## AlC₂Hf₄ [Cmcm, orthorhombic]
r2SCAN results
plasma energy in r2SCAN: 3.61 eV
resistivity at 300 K of a square wire 8 nm wide in r2SCAN: 27.9 μΩ cm
phonon-limited resistivity at 77 K by Ziman's formula in r2SCAN: 4.55 μΩ cm
Drude lifetime of the electrons at 300 K in r2SCAN: 11.5 fs
rise of the phonon-limited resistivity with temperature at 300 K in r2SCAN: 0.407 % per K
ratio of the highest to the lowest resistivity by direction: 2.35

## Ca₃Pd₇Si₄ [C2/m, monoclinic]
r2SCAN results
plasma energy in r2SCAN: 3.13 eV
resistivity at 300 K of a square wire 8 nm wide in r2SCAN: 51.3 μΩ cm
phonon-limited resistivity at 77 K by Ziman's formula in r2SCAN: 7.41 μΩ cm
Drude lifetime of the electrons at 300 K in r2SCAN: 10.7 fs
rise of the phonon-limited resistivity with temperature at 300 K in r2SCAN: 0.368 % per K
ratio of the highest to the lowest resistivity by direction in r2SCAN: 1.82

## GaS₃Sc₄ [I4/mmm, tetragonal]
r2SCAN results
plasma energy in r2SCAN: 3.39 eV
resistivity at 300 K of a square wire 8 nm wide in r2SCAN: 50.4 μΩ cm
phonon-limited resistivity at 77 K by Ziman's formula in r2SCAN: 2.33 μΩ cm
Drude lifetime of the electrons at 300 K in r2SCAN: 18.1 fs
rise of the phonon-limited resistivity with temperature at 300 K: 0.391 % per K
ratio of the highest to the lowest resistivity by direction in r2SCAN: 1.03

## Cu₅Li₂Zn₅ [C2/m, monoclinic]
r2SCAN results
plasma energy in r2SCAN: 8.06 eV
resistivity at 300 K of a square wire 8 nm wide in r2SCAN: 13.6 μΩ cm
phonon-limited resistivity at 77 K by Ziman's formula in r2SCAN: 1.00 μΩ cm
Drude lifetime of the electrons at 300 K in r2SCAN: 13.1 fs
rise of the phonon-limited resistivity with temperature at 300 K in r2SCAN: 0.361 % per K
ratio of the highest to the lowest resistivity by direction: 1.27

## BPt₆ [C2/c, monoclinic]
r2SCAN results
plasma energy in r2SCAN: 5.81 eV
resistivity at 300 K of a square wire 8 nm wide in r2SCAN: 22.2 μΩ cm
phonon-limited resistivity at 77 K by Ziman's formula in r2SCAN: 3.34 μΩ cm
Drude lifetime of the electrons at 300 K: 9.4 fs
rise of the phonon-limited resistivity with temperature at 300 K in r2SCAN: 0.347 % per K
ratio of the highest to the lowest resistivity by direction in r2SCAN: 1.24

## Bi₄ThY₃ [Cmmm, orthorhombic]
the bands' velocities (r2SCAN, with PBEsol's spin-orbit correction) results
plasma energy in r2SCAN: 3.23 eV

## Bi₃La₄Te [I4/mmm, tetragonal]
r2SCAN results
plasma energy in r2SCAN: 2.86 eV
resistivity at 300 K of a square wire 8 nm wide in r2SCAN: 56.1 μΩ cm
phonon-limited resistivity at 77 K by Ziman's formula: 6.00 μΩ cm
Drude lifetime of the electrons at 300 K in r2SCAN: 19.9 fs
rise of the phonon-limited resistivity with temperature at 300 K in r2SCAN: 0.346 % per K
ratio of the highest to the lowest resistivity by direction in r2SCAN: 1.07

## GaHf₂Si [P2₁/m, monoclinic]
r2SCAN results
plasma energy in r2SCAN: 3.98 eV
resistivity at 300 K of a square wire 8 nm wide in r2SCAN: 20.9 μΩ cm
phonon-limited resistivity at 77 K by Ziman's formula in r2SCAN: 3.09 μΩ cm
Drude lifetime of the electrons at 300 K in r2SCAN: 15.7 fs
rise of the phonon-limited resistivity with temperature at 300 K in r2SCAN: 0.368 % per K
ratio of the highest to the lowest resistivity by direction: 3.06